First-principles data

| Crystal | Method | Remark | log10 of the desorption rate constant in s⁻¹ at 200 °C | log10 of the desorption rate constant in s⁻¹ at 300 °C | log10 of the desorption rate constant in s⁻¹ at 400 °C |
|---|---|---|---|---|---|
| SiF2I2 adsorbed on the Si-terminated (112) surface of tetragonal MoSi2 | detailed balance with unit sticking on optB88-vdW//rev-vdW-DF2 | the same calculation in rev-vdW-DF2 missed its lab check on binding energies | 10.7 | 11.7 | 12.4 |
| SiH3OCH3 adsorbed on Si-terminated TaSi2(10-12) | detailed balance with unit sticking on optB88-vdW//rev-vdW-DF2 | the same calculation in rev-vdW-DF2 missed its lab check on binding energies | 6.0 | 7.9 | 9.3 |
| cyclo[C(CH2)CHCHCHCH](ads) on Ir(111) | detailed balance with unit sticking on optB88-vdW//rev-vdW-DF2 | the same calculation in rev-vdW-DF2 missed its lab check on binding energies | -17.8 | -11.4 | -6.9 |
| BH3 adsorbed on the Co(0001) surface | detailed balance with unit sticking on RPBE//rev-vdW-DF2 | the same calculation in rev-vdW-DF2 missed its lab check on binding energies | -0.7 | 2.3 | 4.4 |